Calculations on the reaction AlH3(N(CH3)3)* → AlH3* + N(CH3)3* on Al-terminated θ-CuAl2(001) precovered with 2.2 hfac per nm² (1.83 nm² cell, hfac: hexafluoroacetylacetonate) with harmonic transition-state theory on r2SCAN+rVV10//rev-vdW-DF2 (remark: the same calculation in rev-vdW-DF2 missed its lab check on clean surfaces' barriers; the layer has a lower arrangement that the search missed; the surface itself rearranges; counts from the reactant's rearranged layer; the search may have missed a lower arrangement of the layer; no saddle, and the path may rise further; may be too fast, as any rise to the separated fragments isn't counted) yield a log10 γ (reaction probability per gas-phase collision with the surface, no blocking by the layer, 300 °C) of 0.0.

Calculations on Al(CH3)2* on Al-terminated Ni2Al3(10-11) with optB88-vdW//rev-vdW-DF2 (remark: the same calculation in rev-vdW-DF2 missed its lab check) yield a formation energy E_f with respect to solid aluminum and gaseous CH4 and H2 of 0.30 eV.

With DFT (PBEsol), we obtain for Mo3Al (Pm-3n) (Cr3Si-type crystal, [110] tensile test, cell otherwise free to relax) a true stress at 15% elongation of 28.9 GPa, a true stress at 17.5% elongation of 30.5 GPa, a true stress at 20% elongation of 31.3 GPa, a true stress at 22.5% elongation of 31.5 GPa, a true stress at 25% elongation of 31.1 GPa and a true stress at 27.5% elongation of 30.4 GPa.

With hybrid DFT (HSE06), we obtain for an O vacancy with added N near the Al2O3/GaN(0001) interface (1.1 Å into amorphous Al2O3 from interface 2 (N face, (000-1), of GaN)) (remark: one site in one model) a total spin magnetization in charge state +1 of 0.00 Bohr magnetons, a length of the shortest bond formed by the N atom, with N, in the +1 charge state of 1.601 Å and an IAO charge on the nitrogen atom (q = +1) of -0.73 e.

With PBEsol ΔSCF on r2SCAN+rVV10 geometries, we obtain for an F atom (bonded to Si, and to Ta of the surface; one of 3 alike) of intact adsorbed SiF4 on distorted form of the adsorbate-free c-TaN(100) surface (θ = 0.65 nm⁻²) (remark: its lab check passed, but had no case like this; the thin slab distorts; the surface is metastable, as it has a lower form; partly dissociated, with a bond stretched by over 18%; the slab is probably too thin, so it may be 0.4 eV off) an EB(F 1s) (EF = 0, calibrated to one experimental line) of 685.79 eV.

Calculations on O incorporated on the P sublattice adjacent to N incorporated on the P sublattice in zinc-blende InP (F-43m) (charge 0, spin 1/2, about Cs symmetry, nucleus: N with 4 In at 2.23 to 2.25 Å, part of the defect, 2.25 Å from the atom with the most spin) with hybrid DFT (HSE06) yield a ¹⁴N HFC principal value Aii (lowest in magnitude) of 43.8 MHz, an intermediate-magnitude principal value of the ¹⁴N hyperfine tensor of 44.0 MHz, a principal ¹⁴N hyperfine coupling constant of largest magnitude of 54.6 MHz and a core-polarization contribution to the ¹⁴N isotropic hyperfine coupling constant of -2.99 MHz.

Calculations on an In atom (neighbours O at 2.06, 2.07, 2.11, 2.11 and 2.45 Å; nearest metal Zn at 3.19 Å; 5.25 Å from the defect) at an O vacancy holding one H (charge 0; as H on metal; the missing O was bonded to 3 In and 1 Zn; nearest metals In at 1.9 Å, In at 2.4 Å, Zn at 2.5 Å, In at 2.6 Å and Zn at 3.6 Å) in a-InGaZnO (In:Ga:Zn = 4:2:3) with HSE06 on r2SCAN geometries (remark: not checked against measurements; a learned potential made the glass; it may ionize in a larger cell; this method's Ga and In couplings were 30 to 70% too small in two measured radicals; the isotropic part lacks core polarization; this form is never the stable one in HSE06) yield a Fermi contact term for ¹¹⁵In of 174 MHz, a weakest principal hyperfine coupling to the indium-115 nucleus of 170 MHz, an A_mid(¹¹⁵In) (hyperfine principal value of intermediate magnitude) of 171 MHz and a ¹¹⁵In HFCC (largest-magnitude principal component) of 180 MHz.

With rev-vdW-DF2//r2SCAN+rVV10, we obtain for the reaction HF(g) → HF(surface, split or whole) on rearranged form of fluorinated monoclinic HfO2(-111), with F, after adsorbing 3.1 HF per nm² (1.31 nm² cell) (remark: not checked against measurements; a rebuilt layer, which a real surface needn't reach) an average reaction energy from zero to this coverage of -1.22 eV and a mean ΔE_rxn from 1.5 nm⁻² up to this coverage of -1.23 eV.

Calculations on Sc incorporated on the Si sublattice in sinoite (Si2N2O) (charge 0, spin 1/2, about C1 symmetry, nucleus: N with 2 Si at 1.66 to 1.68 Å and 1 Sc at 1.99 Å, 3.04 Å from the atom with the most spin) with r2SCAN on HSE06 geometries yield a ¹⁴N nuclear quadrupole coupling constant of 1.19 MHz and an atomic spin population (Voronoi partitioning) of 0.060 electrons.

With PBEsol ΔSCF on r2SCAN+rVV10 geometries, we obtain for an O atom (in C2H3O2; bonded to C, and to 2 La of the surface; accepting an H bond from O) of the adsorbed product of the step OH* + AcOH → OAc* + H2O on hydroxylated hexagonal La2O3(0001) (10.0 OH/nm²) (θ = 0.83 nm⁻²) (remark: not checked against measurements; one of several forms of this termination; the surface is metastable, as it has a lower form; the product may have lower forms; a little less sure, as it converged slowly) an EB(O 1s) − EB(O 1s, O bonded to C in AcOH gas) of -2.60 eV.

Calculations on La incorporated on the Zr sublattice adjacent to C incorporated on the O sublattice in monoclinic ZrO2 (P21/c) (charge -1, on the O site with 4 Zr at 2.15 to 2.27 Å, atom: Zr with 6 O at 2.04 to 2.40 Å and 1 C at 2.10 Å, 2.1 Å from the defect) with PBEsol ΔSCF on r2SCAN geometries (remark: such values missed their lab check, which had only other elements) yield a Zr 3d binding energy shift with respect to the pristine bulk of -1.22 eV.

With r2SCAN+rVV10, we obtain for a perovskite cell of 8 BaTiO3 units with co-substitution of 4 Ba by Bi and 4 Ti by Sc (Cc structure, single quasi-random supercell, no applied stress, pseudo-cubic axes a, b, c from shortest to longest) (remark: this method missed its lab check; the cell is polar, so this may be a frozen ferroelectric's response) a frequency of the soft mode polarized along a of 54 1/cm, a b-axis soft-mode frequency of 54 1/cm, a soft-mode frequency along the c axis of 54 1/cm, a fraction of the a-axis ionic permittivity due to the soft mode of 0.11, a soft-mode fraction of the ionic dielectric constant along b of 0.11 and a proportion of the ionic dielectric response along c arising from the soft phonon of 0.13.